With HSE06, we obtain for the (100) facet of Sn2Pb3SeTe4 (Imm2, orthorhombic) (8.9 Å thick film) an ionisation energy of 4.68 eV.
With HSE06, we obtain for the (101) facet of CdO (I4/m, tetragonal) (10.4 Å thick film) an ionisation energy of 6.40 eV.
Calculations on a nanosheet of Sb2AsSe2 (C2/m, monoclinic) (1 monolayer) with rVV10 yield an ionisation energy of 4.28 eV.
With vdW-DF2, we obtain for the (110) facet of Ni2Ge3O8 (C2/m, monoclinic) (4.9 Å thick film) an ionisation energy of 6.34 eV.
Calculations on the (001) facet of Al2Ge2O7 (C2/c, monoclinic) (9.1 Å thick film) with HSE06@PBE yield an ionisation energy of 9.25 eV.
Calculations on the (101) facet of PbBaCl4 (P4/mmm, tetragonal) (12.2 Å thick film) with r2SCAN yield an ionisation energy of 7.26 eV.
With r2SCAN+D3(BJ), we obtain for a nanosheet of VOF3 (P2_1/c, monoclinic) (1 monolayer) an ionisation energy of 10.25 eV.
With HISS, we obtain for the (11-20) facet of ZnHgBe2Te4 (P3m1, trigonal) (8.3 Å thick film) an ionisation energy of 5.94 eV.
With r2SCAN+D3(BJ)-ATM, we obtain for the (110) facet of InSnAuSe3 (Cmcm, orthorhombic) (11.5 Å thick film) an ionisation energy of 5.35 eV.
With LDA, we obtain for the (010) facet of GaAgSTe (Cc, monoclinic) (8.4 Å thick film) an ionisation energy of 5.48 eV.
Calculations on the (11-20) facet of 3R-AlCuO2 (7.1 Å thick film) with r2SCAN yield an ionisation energy of 4.60 eV.
Calculations on a slab model of the (10-10) surface of SnPbS2 (≈8-Å-thick layer, film plane {211} in the underlying cubic frame, outermost Pb exchanged for Sr) with r2SCAN yield an ionisation energy of 3.41 eV.